First-principles data

compound  space group  theory  permittivity at 633 nm (ε1)  permittivity at 633 nm (ε2)
Ag1 Au1 Mg1 Sr1  R3m, rhombohedral  DFT-r2SCAN  -11  8.8
Ir2B3  P63/mmc  DFT-r2SCAN  -0.41  17
Ga6 Ge1 Mg2  Immm, orthorhombic  DFT-r2SCAN  -42  29
P1 Pd8 Si2  C2/m, monoclinic  DFT-r2SCAN  0.49  20
Ca2 Ir3 V1  P63/mmc, hexagonal  DFT-r2SCAN  -6.0  26
Ir3ZnB2  Pmma  DFT-r2SCAN  5.1  13
Ag2 As3 Se6  C2/m, monoclinic  DFT-r2SCAN  23  18
Ag1 Al3 Ga4 La2  P-4m2, tetragonal  DFT-r2SCAN  -1.2  31
Y12Cu6Al  Im-3  DFT-r2SCAN  -2.4  15
C1 Ta1 W1  P3m1, trigonal  DFT-r2SCAN  2.1  21
Fe1 Si2 Zr1  Pnma, orthorhombic  DFT-r2SCAN  12  30
Ti5 Zn1  P-62m, hexagonal  DFT-r2SCAN  -3.1  24